Simulation summary

compound & symmetry & system & functional & remark & result \\
\hline
SnGeSiO6 & P312 & (11-20) surface, 4.8 Å film & PBEsol & - & ionization potential (IP) 7.79 eV \\
Zr5GaSn2 & #15 & neutral vacant Zr site (15-fold site), 32-atom cell & r²SCAN+SOC & - & mean density of states in a window of roughly ±0.4 eV centred on EF 0.851 states/eV per atom \\
V5Ru6Zn (0 1 0) surface & #65 & 18.9 Å film & HISS & - & work function Φ 5.03 eV \\
Au4In3Sn3Sb2 & #8 & neutral antisite Sn on the Au sublattice (next to 5 In and 3 Sb), 36-atom cell & HSE06 & - & mean density of states in a window of roughly ±0.4 eV centred on EF 0.359 states/eV per atom \\
RbVP2S7 & #5 & Br incorporated on the S sublattice (site 2 of 4), 1 in 28 & r2SCAN & - & substitutional energy 0.47 eV \\
HfNb4N5 & I4/m & - & SevenNet-l3i5 (machine-learned potential) & - & GH 93.01 GPa; modulus of elasticity (Hill average) 251.7 GPa; elastic tensor component C11 406.0 GPa; elastic tensor component C12 233.7 GPa; elastic tensor component C13 182.0 GPa; elastic tensor component C33 578.4 GPa \\
FrAsH (0 1 0) surface & #12 & 8.6 Å film & HSE06 & - & CBM depth below vacuum 2.52 eV \\
TaNb3Ti2C6 (1 0 0) surface & #12 & 9.3 Å film & r2SCAN & - & work function Φ 3.79 eV \\
Sc4Ru3Si & #123 & - & SevenNet-l3i5 (machine-learned potential) & - & B0 130 GPa \\
CsLiCu2Br4 & #23 & neutral Cs self-interstitial, 32-atom cell, from the pure elements & r2SCAN & - & defect formation enthalpy ΔHf 0.04 eV \\
ordered Cd0.5Hg0.5Te & #156 & neutral vacant Te site (site 2 of 6), 36-atom cell & HSE06 & - & calculated largest energy gap near the Fermi level 0.680 eV; calculated gap between the highest occupied and lowest unoccupied levels 0.680 eV \\
Ti2Pt2GaSb & I-42d & V substituting for Ti, 1 in 8 & PBEsol & - & net spin magnetic moment per cell 1 μB; max. atomic spin moment ms 1.128 μB \\
Ru3Ga & #194 & - & HISS & - & highest Γ-point phonon frequency of the simulation cell 265.7 cm-1 \\
NbAuSe2 (11-20) surface & #194 & 8.5 Å film & r2SCAN & - & work function Φ 4.46 eV \\
TaTe3 & #11 & two-dimensional (2D) nanosheet, 2 layers & optB86b-vdW & - & work function Φ 4.58 eV \\
Ru3CuAl2 & P-3m1 & (11-20) surface, 8.4 Å film & TM & doubtful: it includes the strain energy of another functional's geometry & E_surf 2.66 J m⁻² \\